AgC2N3 [Pnma], +3% equibiaxial strain in (001), other strain components zero | r²SCAN | elastic strain energy: 1.678 meV atom⁻¹ | mean in-plane normal stress in the tension-positive convention: 1.023 GPa
La2YScO6 [P-6m2], uniaxial strain ∥ [0001]: -2% | PBEsol | elastic strain energy: 7.812 meV atom⁻¹ | longitudinal stress in uniaxial tension (+) or compression (−): -6.378 GPa
InSiO3 [P-31m], -1% uniaxial strain along [1-100] | PET-OMAD-S (machine-learned potential) | elastic strain energy: 0.703 meV atom⁻¹ | longitudinal stress in uniaxial tension (+) or compression (−): -1.689 GPa
NbWMn4 [P-3m1], under biaxial strain of +1% in the (0001) plane | PET-MAD-S 1.6 (machine-learned potential) | elastic strain energy: 2.649 meV atom⁻¹ | mean in-plane normal stress in the tension-positive convention: 3.270 GPa
LaAgW2O8 [I-4], uniaxial strain ∥ [110]: +1% | PBEsol | elastic strain energy: 0.216 meV atom⁻¹ | longitudinal stress in uniaxial tension (+) or compression (−): 0.637 GPa
Ca6Cd2N [Fm-3m], under biaxial strain of -0.5% in the (111) plane | MACE-MPA-0 (machine-learned potential) | elastic strain energy: 0.284 meV atom⁻¹ | mean in-plane normal stress in the tension-positive convention: -0.319 GPa
LiAg2TaSe4 [I-4], -4.5% uniaxial strain along [100], other dimensions held | PET-OMat-S+D3(BJ) (machine-learned potential) | elastic strain energy: 8.894 meV atom⁻¹ | longitudinal stress in uniaxial tension (+) or compression (−): -2.575 GPa
Co5CuTi6 [Cmmm], under biaxial strain of +2% in the (100) plane | r²SCAN (remark: doubtful) | elastic strain energy: 9.430 meV atom⁻¹ | mean in-plane normal stress in the tension-positive convention: 5.359 GPa
Zr2WRu3Si3 [Amm2], under biaxial strain of +3% in the (001) plane | MACE-MPA-0 (machine-learned potential) | elastic strain energy: 21.63 meV atom⁻¹ | mean in-plane normal stress in the tension-positive convention: 7.062 GPa
Rb2MgCdF6 [Fm-3m], under biaxial strain of -1% in the (001) plane | SevenNet-l3i5+D3(BJ) (machine-learned potential) | elastic strain energy: 1.345 meV atom⁻¹ | mean in-plane normal stress in the tension-positive convention: -1.419 GPa
Bi2YInO6 [Pc], -1.2% biaxial strain in the (001) plane | r²SCAN | elastic strain energy: 2.611 meV atom⁻¹ | mean in-plane normal stress in the tension-positive convention: -2.211 GPa
AuVF6 [R-3], +3% uniaxial strain along [0001] | PBEsol | elastic strain energy: 0.206 meV atom⁻¹ | longitudinal stress in uniaxial tension (+) or compression (−): 0.378 GPa
PbMgSn3Se2Te3 [Amm2], under biaxial strain of -1% in the (001) plane | PET-OMat-S (machine-learned potential) | elastic strain energy: 2.029 meV atom⁻¹ | mean in-plane normal stress in the tension-positive convention: -1.093 GPa
Na2CN2 [C2/m], under biaxial strain of +1% in the (001) plane | PET-OMat-S (machine-learned potential) | elastic strain energy: 0.643 meV atom⁻¹ | mean in-plane normal stress in the tension-positive convention: 0.740 GPa
VSe [P63/mmc], +2.4% uniaxial strain along [1-100], other dimensions held | SevenNet-l3i5 (machine-learned potential) (remark: not the ground state) | elastic strain energy: 3.482 meV atom⁻¹ | longitudinal stress in uniaxial tension (+) or compression (−): 2.624 GPa
Mg2ZnAs2 [Ibam], uniaxial strain ∥ [001]: +1.5% | PET-OMAD-S (machine-learned potential) | elastic strain energy: 0.745 meV atom⁻¹ | longitudinal stress in uniaxial tension (+) or compression (−): 0.831 GPa